DFT results

compound & system & functional & remark & log10 of the net rate per site in s⁻¹ at 150 °C, ignoring competing reactions & log10 of the net rate per site in s⁻¹ at 250 °C, ignoring competing reactions & log10 of the net rate per site in s⁻¹ at 350 °C, ignoring competing reactions & log10 of the net rate per site in s⁻¹ at 450 °C, ignoring competing reactions \\
\hline
hydroxylated monoclinic ZrO$_{2}$(-111) with 4.5 bridging OH nm⁻² & reaction O-H* + SiMe2(NMe2)2 → O-SiMe2(NMe2)* + HNMe2 (SiMe2(NMe2)2 = bis(dimethylamino)dimethylsilane), cell footprint 1.33 nm², gas pressure set to 10 Pa & transition-state theory on optB88-vdW//r2SCAN+rVV10 & r2SCAN+rVV10 missed its lab check on sticking probabilities; includes a rearrangement of the surface & 3.0 & 2.2 & 1.3 & 0.7 \\